First-principles data

Hf5TaFe4 [P4/mmm]; HSE06; DOS near EF (about ±0.2 eV) 0.314 states/eV per atom
(10-10) hexagonal Ca2PdAl3 surface [P63/mmc, No. 194], film 4.8 angstroms in thickness; HSE06; DOS near EF (about ±0.2 eV) 0.689 states/eV per atom
YbMgGe [Pnma], (100) surface, 7.2 Å film; r2SCAN (remark: doubtful); DOS near EF (about ±0.2 eV) 1.576 states/eV per atom
rhombohedral Ti2GaC [R3m, No. 160]; PBEsol; DOS near EF (about ±0.2 eV) 0.322 states/eV per atom; avg. Fermi velocity vF 4.468 10⁵ m/s
Ni2CuSb, (110) film, about 10 Å thick; HSE06; DOS near EF (about ±0.2 eV) 0.359 states/eV per atom
Pd2AuSn4 [R-3m]; MS-PBEl; DOS near EF (about ±0.2 eV) 0.335 states/eV per atom
(010) orthorhombic Mn3Ru2CoAs3 surface [Amm2, No. 38], film 22.0 angstroms in thickness; PBEsol; DOS near EF (about ±0.2 eV) 0.673 states/eV per atom; electron spin polarization in an energy window around EF -29.58 %; largest atomic spin magnetic moment 3.590 μB
Ag4Cu, (001)-oriented film, around 9 Å thick, {111} surface in the parent cubic setting; PBEsol; DOS near EF (about ±0.2 eV) 0.315 states/eV per atom
CoPt2 [I41/amd], (001) surface, 22.9 Å film; r²SCAN+rVV10; DOS near EF (about ±0.2 eV) 0.870 states/eV per atom; electron spin polarization in an energy window around EF -42.22 %; largest atomic spin magnetic moment 2.320 μB
cubic MgSc2Ir [Fm-3m, No. 225]; BLYP; DOS near EF (about ±0.2 eV) 0.796 states/eV per atom; avg. Fermi velocity vF 3.108 10⁵ m/s
Zr2TiGe2 [P4/mbm], (101) surface, 11.6 Å film; PBEsol; DOS near EF (about ±0.2 eV) 1.015 states/eV per atom
CoPt2Al4 [R-3m], (0001) surface, 6.8 Å film; HSEsol+SOC (remark: doubtful: the average over energy may be far from the value at the Fermi level itself, and can even change the other way); DOS near EF (about ±0.2 eV) 0.180 states/eV per atom
Zr2TiC2 [C2/m], (010) surface, 7.0 Å film; HSE06; DOS near EF (about ±0.2 eV) 0.371 states/eV per atom
(100) tetragonal Hf4CN surface [I41md, No. 109], film 7.5 angstroms in thickness; BEEF-vdW; DOS near EF (about ±0.2 eV) 0.750 states/eV per atom
(010) monoclinic Sr3Zn2Sn4 surface [C2/m, No. 12], film 9.3 angstroms in thickness; r2SCAN; DOS near EF (about ±0.2 eV) 0.406 states/eV per atom
(11-20) hexagonal Nb4SnC2P surface [P-6m2, No. 187], film 4.9 angstroms in thickness; PBEsol; DOS near EF (about ±0.2 eV) 0.631 states/eV per atom